Calculated properties

Task: estimate the PBE result for the (100) face of LiAgSe (P2_1) (12.3 Å thick film) (remark: doubtful: it includes the strain energy of another functional's geometry).
Answer: surface energy per unit area 0.26 J/m2

Q: What does PET-MAD-S 1.6 (machine-learned potential) give for the (010) surface of SnHfS3 (Pnma) (3.7 Å film)?
A: The surface energy per unit area is 0.40 J/m2.

Q: What does SevenNet-0 (machine-learned potential) give for the (010) face of Si2P2O (Cmc2_1) (6.4 Å thick film)?
A: The surface energy per unit area is 0.30 J/m2.

Task: estimate the PET-OMat-S (machine-learned potential) result for the (10-10) face of ZrTi2N3 (P-3m1) (10.7 Å thick film).
Answer: surface energy per unit area 2.39 J/m2